## tetragonal YFe₂GeP(100) in I4mm, #107, 5.8 Å thick
SevenNet-0 (machine-learned potential) results
γ_surf: 1.48 J/m2